{"compound": "one H₂O molecule on a suspended 1H-MoS₂ monolayer with a nanopore of one ring, three Mo and three S columns missing", "system": "chemisorbed", "method": "r2SCAN+rVV10", "remark": "one such state, which may not be the lowest", "COM–sheet midplane separation [Å]": 0.74, "in-plane c.m. offset from the middle of the defect [Å]": 1.65, "angle between the line from the molecule's O to the mean of its H and the normal that points away from the sheet [degrees]": 35, "atoms-in-molecules (AIM) net charge of the molecule [e]": 0.02, "nearest O–Mo distance (O in the molecule, Mo in the sheet) [Å]": 2.11, "largest O-H bond length in the molecule [Å]": 0.992}